Computed values

Sr2GaBiO6 [C2/m], on the lattice of Sr2AuBiO6 by DD-PBE0+SOC => computed energy gap 2.32 eV
CdZn4S4Te [R3m] by HSEsol+SOC => computed energy gap 0.67 eV
Ba2PtO4 [Cmmm] by B1WC => computed energy gap 1.82 eV
CsAg2TlCl4 [P2/m] by B3PW91 => computed energy gap 3.54 eV